ordered GaP0.4As0.6 (No. 44)
functional: PET-MAD-S 1.6 (machine-learned potential)
formation energy from the elements: -0.5 eV per atom